| Crystal | Space group | Theory | Result |
|---|---|---|---|
| LaYCo₃ | Cmcm | r²SCAN | largest sphere-integrated spin magnetic moment 1.69 μ_B |
| MnSn₃S₆ | P2₁/m | r²SCAN | largest sphere-integrated spin magnetic moment 4.20 μ_B |
| AgMnO₂ | C2/m | r2SCAN+U | largest sphere-integrated spin magnetic moment 3.35 μ_B |
| Fe₂Cl₃F | C2/m | r2SCAN+U+rVV10 | largest sphere-integrated spin magnetic moment 3.49 μ_B |
| Zr₂Mn₁₂P₇ | P-6 | r²SCAN | largest sphere-integrated spin magnetic moment 3.60 μ_B |
| Zr₆VTe₂ | P-62m | r²SCAN | largest sphere-integrated spin magnetic moment 1.47 μ_B |
| ScMo2O6 | P21 | r2SCAN+U | largest sphere-integrated spin magnetic moment 1.05 μ_B; energy by which the best altermagnetic configuration is favored over the best non-altermagnetic one -8.9 meV per magnetic atom |
| Ba₃TiTa₂O₉ | P-1 | r2SCAN+U | largest sphere-integrated spin magnetic moment 1.07 μ_B |